{"compound": "NbV10W", "space_group": "C2/m", "system": "C2/m-ordered", "method": "HSE", "computed band gap [eV]": 0.0}